Computed values

formula & system & theory & remark & result \\
\hline
dangling bond on a C atom bonded to three C, near the interface of SiO$_2$ on diamond(111) & 0.7 Å into the diamond from interface 1, total charge 0, reaction: C• + HF → C-F + H & LC-ωPBE & one path at one site in one model; not checked against measurements & initial-state energy relative to the isolated neutral dangling bond and gas-phase HF 0.00 eV; transition-state energy relative to the isolated neutral dangling bond and gas-phase HF 3.44 eV; energy of the final state with respect to the neutral dangling bond plus free HF 2.08 eV; reaction energy ΔE$_r$ with non-interacting reactants and non-interacting products 1.96 eV \\
near-interface dangling-bond defect on a Si atom bonded to three O atoms, in SiO$_2$ on (001) silicon (model 4) & 3.3 Å into the amorphous SiO2 from interface 1, total charge 0, reaction: Si• + HF → Si-F + H & LC-ωPBE & one path at one site in one model; the released atom ends up bonded, not free; the reactants have a lower arrangement; not checked against measurements & initial-state energy relative to the isolated neutral dangling bond and gas-phase HF 0.10 eV \\
near-interface Ga dangling bond with three N back-bonds at HfO$_2$/GaN(0001) & 0.7 Å into the GaN from interface 1, the Ga face, (0001), of GaN against HfO2, total charge 0, reaction: Ga• + HF → Ga-F + H & HISS & one path at one site in one model; the released atom ends up bonded, not free; not checked against measurements & initial-state energy relative to the isolated neutral dangling bond and gas-phase HF -0.09 eV; transition-state energy relative to the isolated neutral dangling bond and gas-phase HF 0.64 eV \\